Calculated properties

According to r²SCAN on HSE06 geometries, the point defect Cr_Ti in rutile titanium(IV) oxide (charge +1, spin 1/2, about C1 symmetry, nucleus: Ti with 6 O at 1.90 to 2.01 Å, 2.94 Å from the atom with the most spin) has a net spin on the atom (in its Voronoi cell) of 0.007 electrons.